With ωB97M-V/SMD//B3LYP-D4, we obtain for the reaction Si(OH)3-SiH3 + H2O (Si-Si cleavage, aqueous, Si cluster model) (1 further explicit water, in pure water, associative path) (remark: this method missed its lab check) a Gibbs free energy of the reactant complex relative to the separated reactants at 25 °C of 12.4 kJ mol⁻¹, a G_rel of the 1st intermediate (adduct, T = 25 °C, referenced to separated reactants) of 65.9 kJ mol⁻¹, a ΔG(separated reactants → TS2) at 25 °C (H transfer with Si–Si bond breaking) of 112.5 kJ mol⁻¹, a relative Gibbs energy ΔG of INT2 (bond cleaved, incoming group bound to the central atom, 25 °C, separated reactants as zero) of 99.3 kJ mol⁻¹, a Gibbs free energy of TS3 (2 H transfers) relative to the separated reactants at 25 °C of 106.7 kJ mol⁻¹ and a Gibbs free energy of the product complex relative to the separated reactants at 25 °C of -99.2 kJ mol⁻¹. Calculations on the aqueous cleavage of the Si-H bond of Si(GeH3)F2-H (a cluster model of SiGe) by OH⁻ (3 further explicit waters, etchant at 1 mol/L, associative path) with DLPNO-CCSD(T)/CBS//B3LYP-D4 plus ωB97M-V/SMD solvation (remark: this method missed its lab check) yield a Gibbs free energy of the reactant complex relative to the separated reactants at 25 °C of 36.0 kJ mol⁻¹, a G_rel of the 1st intermediate (adduct, T = 25 °C, referenced to separated reactants) of -52.3 kJ mol⁻¹, a Gibbs free energy of TS2 (Si–H bond cleavage) relative to the separated reactants at 25 °C of 27.9 kJ mol⁻¹, a relative Gibbs energy ΔG of INT2 (bond cleaved, incoming group bound to the central atom, 25 °C, separated reactants as zero) of 23.4 kJ mol⁻¹ and a Gibbs free energy of the product complex relative to the separated reactants at 25 °C of -142.7 kJ mol⁻¹. With r2SCAN-D4/SMD//B3LYP-D4, we obtain for silicon–hydrogen bond cleavage in Si(OH)F2-H by HF under aqueous conditions (3 extra explicit H2O, [etchant] = 1 M, associative pathway) (remark: this method missed its lab check) a Gibbs free energy of the reactant complex relative to the separated reactants at 25 °C of 15.7 kJ mol⁻¹, a Gibbs energy of activation for TS1 measured from the separated reactants (Si-F formation and H transfer, 25 °C) of 24.8 kJ mol⁻¹, a ΔG(separated reactants → intermediate adduct) at 25 °C of 7.8 kJ mol⁻¹, a G(TS2) − G(separated reactants) for Si–H cleavage with 2 H transfers at 25 °C of 42.4 kJ mol⁻¹ and a Gibbs free energy of the product complex relative to the separated reactants at 25 °C of -77.3 kJ mol⁻¹. Calculations on Ge-Sn bond oxidation in an aqueous medium with HO2⁻ as the oxidant (GeSn represented by a GeH3-SnH3 cluster) (oxidation in a single elementary step, 1 molar etchant, 3 more waters included explicitly) with PBE0-D3(BJ)/SMD//B3LYP-D4 (remark: this method missed its lab check) yield a Gibbs free energy of the reactant complex relative to the separated reactants at 25 °C of 19.5 kJ mol⁻¹, a Gibbs energy of the transition state relative to the separated reactants (Ge-O forms, Sn-O forms, Ge-Sn breaks, O-O breaks and H transfer, 25 °C) of 96.7 kJ/mol and a Gibbs free energy of the product complex relative to the separated reactants at 25 °C of -306.4 kJ mol⁻¹. With ωB97M-V/C-PCM//B3LYP-D4, we obtain for the attack of aqueous F⁻, accompanied by NH4⁺, on SiO2 (modeled by the Si(OH)3-OSiH3 cluster) with rupture of the Si–O bond (associative route in 1 M pre-associated etchant with 3 extra explicit solvent waters) (remark: this method missed its lab check) a Gibbs free energy of the reactant complex relative to the separated reactants at 25 °C of 6.8 kJ mol⁻¹, a ΔG of TS1 for Si-F bond formation at 25 °C with respect to the separate reactants of 37.8 kJ mol⁻¹, a ΔG(separated reactants → intermediate adduct) at 25 °C of 16.0 kJ mol⁻¹, a Gibbs free energy of TS2 (Si–O bond cleavage) relative to the separated reactants at 25 °C of 59.1 kJ mol⁻¹ and a Gibbs free energy of the product complex relative to the separated reactants at 25 °C of 26.4 kJ mol⁻¹. Calculations on the Si–O bond-breaking reaction of the SiO2 model cluster Si(OH)2F-OSi(OH)3 with AcOH in water (3 extra explicit H2O, [etchant] = 1 M, associative pathway) with ωB97M-V/C-PCM//B3LYP-D4 (remark: this method missed its lab check) yield a Gibbs free energy of the reactant complex relative to the separated reactants at 25 °C of 5.5 kJ mol⁻¹, a ΔG of TS1 for Si-O bond formation at 25 °C with respect to the separate reactants of 35.4 kJ mol⁻¹, a G_rel of the 1st intermediate (adduct, T = 25 °C, referenced to separated reactants) of 34.3 kJ mol⁻¹, a ΔG(separated reactants → TS2) at 25 °C (H transfer) of 77.8 kJ mol⁻¹, a second-intermediate free energy referenced to the free reactants (adduct, 25 °C) of 71.1 kJ mol⁻¹ and a Gibbs free energy of TS3 (Si-O bond cleavage) relative to the separated reactants at 25 °C of 78.0 kJ mol⁻¹. With PBE0-D3(BJ)/SMD//B3LYP-D4, we obtain for the splitting of the silicon–hydrogen bond of Si(GeH3)(SiH3)2–H (a cluster mimicking SiGe) by the HF2⁻ anion in water (3 additional explicit water molecules, 1 M etchant, direct pathway without adduct formation) (remark: this method missed its lab check) a Gibbs free energy of the reactant complex relative to the separated reactants at 25 °C of 32.6 kJ mol⁻¹, a free energy barrier measured from the isolated reactants at 25 °C for forming Si–F and breaking Si–H with H transfer of 92.0 kJ mol⁻¹ and a Gibbs free energy of the product complex relative to the separated reactants at 25 °C of -9.2 kJ mol⁻¹. Calculations on Ge-H oxidation of GeH(GeH3)(OH)-H (Ge cluster model) by H2O2(aq) (oxidation in a single elementary step, 1 molar etchant, 3 more waters included explicitly) with LC-ωPBE-D3(BJ)/SMD//B3LYP-D4 (remark: this method missed its lab check) yield a Gibbs free energy of the reactant complex relative to the separated reactants at 25 °C of 24.1 kJ mol⁻¹, a Gibbs energy barrier at 25 °C measured from the free reactants (Ge-H and O-O bond scission, Ge-O and H-O bond formation, transfer of 4 H) of 183.9 kJ mol⁻¹ and a Gibbs free energy of the product complex relative to the separated reactants at 25 °C of -364.4 kJ mol⁻¹. With ωB97M-V/C-PCM//B3LYP-D4, we obtain for HF-induced splitting of Si(CH3)2(NH2)-NHSiH3 (SiCN model cluster) at its Si–N bond under aqueous conditions (3 extra explicit H2O, [etchant] = 1 M, associative pathway) (remark: this method missed its lab check) a Gibbs free energy of the reactant complex relative to the separated reactants at 25 °C of 0.8 kJ mol⁻¹, a ΔG of TS1 for Si-F bond formation at 25 °C with respect to the separate reactants of 26.5 kJ mol⁻¹, a G_rel of the 1st intermediate (adduct, T = 25 °C, referenced to separated reactants) of -18.9 kJ mol⁻¹, a second-intermediate free energy referenced to the free reactants (adduct, 25 °C) of 44.7 kJ mol⁻¹, a Gibbs energy ΔG at 25 °C of transition state 3 (silicon–nitrogen bond cleavage accompanied by hydrogen transfer) referenced to infinitely separated reactants of 37.6 kJ mol⁻¹ and a Gibbs free energy of the product complex relative to the separated reactants at 25 °C of -53.2 kJ mol⁻¹. With PBE0-D3(BJ)/SMD//B3LYP-D4, we obtain for germanium–chlorine bond cleavage in Ge(OH)3-Cl by HF under aqueous conditions (3 extra explicit H2O, [etchant] = 1 M, associative pathway) (remark: this method missed its lab check) a Gibbs free energy of the reactant complex relative to the separated reactants at 25 °C of 13.6 kJ mol⁻¹, a Gibbs energy of activation for TS1 measured from the separated reactants (Ge-F formation and H transfer, 25 °C) of 34.4 kJ mol⁻¹, a G_rel of the 1st intermediate (adduct, T = 25 °C, referenced to separated reactants) of 10.1 kJ mol⁻¹, a ΔG(separated reactants → TS2) at 25 °C (H transfer) of 12.1 kJ mol⁻¹, a second-intermediate free energy referenced to the free reactants (adduct, 25 °C) of 11.2 kJ mol⁻¹ and a Gibbs free energy of the product complex relative to the separated reactants at 25 °C of 13.7 kJ mol⁻¹. With ωB97M-V/SMD//B3LYP-D4, we obtain for the Si–O bond-breaking reaction of the SiO2 model cluster Si(OH)3-OSi(OH)3 with AcOH in water (3 extra explicit H2O, [etchant] = 1 M, associative pathway) (remark: this method missed its lab check) a Gibbs free energy of the reactant complex relative to the separated reactants at 25 °C of 7.9 kJ mol⁻¹, a ΔG of TS1 for Si-O bond formation at 25 °C with respect to the separate reactants of 63.8 kJ mol⁻¹, a G_rel of the 1st intermediate (adduct, T = 25 °C, referenced to separated reactants) of 59.2 kJ mol⁻¹, a ΔG(separated reactants → TS2) at 25 °C (H transfer) of 69.6 kJ mol⁻¹, a second-intermediate free energy referenced to the free reactants (adduct, 25 °C) of 67.0 kJ mol⁻¹ and a Gibbs free energy of TS3 (Si-O bond cleavage) relative to the separated reactants at 25 °C of 72.8 kJ mol⁻¹. Calculations on the aqueous cleavage of the Si-O bond of Si(OH)3-OSO2OH (a cluster model of SiO2 in sulfuric acid) by acid hydrolysis with H3O⁺ (3 further explicit waters, etchant at 1 mol/L, associative path) with ωB97M-V/C-PCM//B3LYP-D4 (remark: this method missed its lab check; probably too high, as the hydronium must stay beside the bond) yield a Gibbs free energy of the reactant complex relative to the separated reactants at 25 °C of 25.4 kJ mol⁻¹, a ΔG of TS1 for Si-O bond formation at 25 °C with respect to the separate reactants of 48.0 kJ mol⁻¹, a ΔG(separated reactants → intermediate adduct) at 25 °C of 49.3 kJ mol⁻¹, a ΔG(TS2, Si–O cleavage + H transfer) vs. separated reactants at 25 °C of 47.7 kJ mol⁻¹ and a Gibbs free energy of the product complex relative to the separated reactants at 25 °C of 18.3 kJ mol⁻¹. Calculations on the aqueous cleavage of the Si-C bond of SiF3-CH2SiH3 (a cluster model of SiC or SiCO) by F⁻ (3 further explicit waters, etchant at 1 mol/L, associative path) with r2SCAN-D4/SMD//B3LYP-D4 (remark: this method missed its lab check) yield a Gibbs free energy of the reactant complex relative to the separated reactants at 25 °C of 31.4 kJ mol⁻¹, a G_rel of the 1st intermediate (adduct, T = 25 °C, referenced to separated reactants) of -12.0 kJ mol⁻¹, a ΔG‡(TS2) with respect to the separated reactants for Si–O bond formation at 25 °C of 11.3 kJ mol⁻¹, a second-intermediate free energy referenced to the free reactants (adduct, 25 °C) of 8.9 kJ mol⁻¹, a Gibbs energy of the third transition state relative to the separated reactants (Si-C breaks and H transfer, 25 °C) of 95.3 kJ/mol and a Gibbs free energy of the product complex relative to the separated reactants at 25 °C of -103.2 kJ mol⁻¹. Calculations on the aqueous cleavage of the Si-Ge bond of SiH2(GeH3)-GeH3 (a cluster model of SiGe) by acid hydrolysis with H3O⁺ (3 further explicit waters, etchant at 1 mol/L, direct path with no adduct) with PBE0-D3(BJ)/SMD//B3LYP-D4 (remark: this method missed its lab check; probably too high, as the hydronium must stay beside the bond) yield a Gibbs free energy of the reactant complex relative to the separated reactants at 25 °C of 31.3 kJ mol⁻¹, a G_rel of the TS (Si–O formation + Si–Ge scission + 2 H transfers, 25 °C, zero at isolated reactants) of 163.1 kJ mol⁻¹ and a Gibbs free energy of the product complex relative to the separated reactants at 25 °C of 7.2 kJ mol⁻¹. Calculations on the rupture of the Si(OH)-Si backbond by HF2⁻ in an aqueous medium at a dimer of Si(100) modeled as a Si9 cage with H termination (3 extra explicit H2O, [etchant] = 1 M, associative pathway) with ωB97M-V/SMD//B3LYP-D4 (remark: this method missed its lab check) yield a Gibbs free energy of the reactant complex relative to the separated reactants at 25 °C of 23.0 kJ mol⁻¹, a relative Gibbs free energy of TS1 (Si-F bond forming and 2 H transfers, 25 °C, separated reactants set to zero) of 48.0 kJ mol⁻¹, a G_rel of the 1st intermediate (adduct, T = 25 °C, referenced to separated reactants) of 32.2 kJ mol⁻¹, a free energy of the second transition state (Si–Si bond breaking) with respect to the isolated reactants at 25 °C of 55.6 kJ mol⁻¹, a relative Gibbs energy ΔG of INT2 (bond cleaved, incoming group bound to the central atom, 25 °C, separated reactants as zero) of 48.7 kJ mol⁻¹ and a Gibbs free energy of TS3 (3 H transfers) relative to the separated reactants at 25 °C of 56.8 kJ mol⁻¹. With ωB97M-V/SMD//B3LYP-D4, we obtain for the aqueous Ge(GeH3)(SiH3)(OH)-SiH3 + OH⁻ reaction (Ge–Si cleavage, SiGe cluster model) (3 extra explicit H2O, [etchant] = 1 M, associative pathway) (remark: this method missed its lab check) a Gibbs free energy of the reactant complex relative to the separated reactants at 25 °C of 13.3 kJ mol⁻¹, a Gibbs energy of activation for TS1 measured from the separated reactants (Ge-O formation and H transfer, 25 °C) of 31.3 kJ mol⁻¹, a G_rel of the 1st intermediate (adduct, T = 25 °C, referenced to separated reactants) of 27.7 kJ mol⁻¹, a relative Gibbs energy ΔG of INT2 (bond cleaved, incoming group bound to the central atom, 25 °C, separated reactants as zero) of 74.8 kJ mol⁻¹, a Gibbs energy ΔG of transition state 3 (hydrogen transfer step) with respect to infinitely separated reactants at 25 °C of 88.3 kJ mol⁻¹ and a Gibbs free energy of the product complex relative to the separated reactants at 25 °C of 1.5 kJ mol⁻¹.